Computed values

AuAl$_{2}$ (Fm$\bar{3}$m), N at a vacancy of Au near Au on Al's site
functional: r2SCAN meta-GGA
remark: not checked against measurements
formation energy relative to that of interstitial N next to a vacancy of Al: -0.71 eV